Simulation summary

r²SCAN run on LuPbS2 [#166] finished: atomic volume = 24.8 Å^3/atom